RbSrRhF6 (space group #149) / AM05 / E_form -2.63 eV atom⁻¹
BaRuAs (space group #129), ε_biax = -1% in the (001) plane / PET-OMat-S (machine-learned potential) (remark: without LO-TO splitting) / highest-frequency Γ mode without LO–TO splitting 260 cm⁻¹